First-principles data

According to r2SCAN+rVV10, Sr₃GeS₄ (Pmn2₁) has a V/N of 26 A^3/atom.